First-principles data

At the rev-vdW-DF2 with HSE06 band edges level, interstitial O in As2Se3 (space group No. 12) (chemical potentials referenced to the elemental phases) (remark: a lower state may be missing; not checked against measurements) shows a defect formation energy at mid-gap of -0.64 eV and a q minimizing the formation energy E_f(q) at E_F = E_g/2 above the VBM of 0.00 e.
According to r2SCAN with HSE06 band edges, a Ta atom occupying a B lattice site in cubic BP (chemical potentials referenced to the elemental phases) (remark: not converged with the cell's size; not checked against measurements) has a defect formation energy at mid-gap of 5.79 eV and a q minimizing the formation energy E_f(q) at E_F = E_g/2 above the VBM of 0.00 e.
According to r2SCAN with HSE06 band edges, a Co atom occupying a Zn lattice site in zinc indium gallium oxide ZnInGaO4 (space group No. 160) (chemical potentials referenced to the elemental phases) (remark: not checked against measurements) has a defect formation energy at mid-gap of 0.49 eV and a q minimizing the formation energy E_f(q) at E_F = E_g/2 above the VBM of 1 e.
At the rev-vdW-DF2 with HSE06 band edges level, a Pb atom occupying a Ti lattice site in rutile TiO2 (chemical potentials referenced to the elemental phases) (remark: not checked against measurements) shows a defect formation energy at mid-gap of 7.67 eV and a q minimizing the formation energy E_f(q) at E_F = E_g/2 above the VBM of 0.00 e.
At the rev-vdW-DF2 with HSE06 band edges level, a La atom occupying a Zr lattice site in t-ZrO2 (chemical potentials referenced to the elemental phases) (remark: not checked against measurements) shows a defect formation energy at mid-gap of 1.47 eV and a q minimizing the formation energy E_f(q) at E_F = E_g/2 above the VBM of -1 e.
At the HSE06 hybrid DFT level, interstitial Ta in cubic perovskite SrTiO3 (chemical potentials referenced to the elemental phases) (remark: a lower state may be missing; an unsure finite-size correction; a hybrid suits this metal reservoir poorly; not checked against measurements) shows a defect formation energy at mid-gap of -1.77 eV, a q minimizing the formation energy E_f(q) at E_F = E_g/2 above the VBM of 5 e and a ΔE_f(q = +5) with the Fermi energy at the VBM of -10.09 eV.
At the rev-vdW-DF2 with HSE06 band edges level, a Ta atom occupying a B lattice site in h-BN (chemical potentials referenced to the elemental phases) (remark: not converged with the cell's size; not checked against measurements) shows a defect formation energy at mid-gap of 6.04 eV and a q minimizing the formation energy E_f(q) at E_F = E_g/2 above the VBM of 1 e.
At the rev-vdW-DF2 with HSE06 band edges level, an Ag atom occupying a Si lattice site in zinc blende GeSi (chemical potentials referenced to the elemental phases) (remark: not checked against measurements) shows a defect formation energy at mid-gap of 2.05 eV and a q minimizing the formation energy E_f(q) at E_F = E_g/2 above the VBM of 0.00 e.
According to rev-vdW-DF2 with HSE06 band edges, a Mo atom occupying a Cd lattice site in cubic CdS (space group No. 216) (chemical potentials referenced to the elemental phases) (remark: not checked against measurements) has a defect formation energy at mid-gap of 1.73 eV and a q minimizing the formation energy E_f(q) at E_F = E_g/2 above the VBM of 2 e.
At the rev-vdW-DF2 with HSE06 band edges level, interstitial O in alpha-AlF3 (space group No. 167) (chemical potentials referenced to the elemental phases) (remark: a lower state may be missing; not checked against measurements) shows a defect formation energy at mid-gap of 2.88 eV and a q minimizing the formation energy E_f(q) at E_F = E_g/2 above the VBM of 0.00 e.
According to HSE06 hybrid DFT, interstitial Cl in cubic Y2O3 (space group Ia-3) (with the pure elements as reservoirs) (remark: a lower state may be missing; the guest may have taken a host atom's site; not checked against measurements) has a defect formation energy at mid-gap of 0.94 eV, a q minimizing the formation energy E_f(q) at E_F = E_g/2 above the VBM of -1 e, a ΔE_f(q = +1) with the Fermi energy at the VBM of 0.70 eV and a ΔE_f(q = -1) with the Fermi energy at the VBM of 3.77 eV.
According to r2SCAN with HSE06 band edges, a Ta atom occupying a Si lattice site in sinoite (Si2ON2) (chemical potentials referenced to the elemental phases) (remark: not converged with the cell's size; not checked against measurements) has a defect formation energy at mid-gap of 2.41 eV and a q minimizing the formation energy E_f(q) at E_F = E_g/2 above the VBM of 1 e.